| Crystal | System | Theory | Remark | Reaction energy (each species adsorbed separately) [eV] |
|---|---|---|---|---|
| reaction Al(C2H5)2(EtCp)* → Al(C2H5)2* + (EtCp)* on Al-terminated NiAl(100) | - | rev-vdW-DF2 | this method puts whole depositions too far uphill; an adsorbate's ring lies on the surface, and has nearly left its metal | -0.73 |
| decomposition of surface-bound HCOOH to surface-bound COOH and H on Ir(211) with 9.1 coadsorbed CO per nm² | A = 1.09 nm² | r2SCAN+rVV10//rev-vdW-DF2 | not checked against measurements | -0.55 |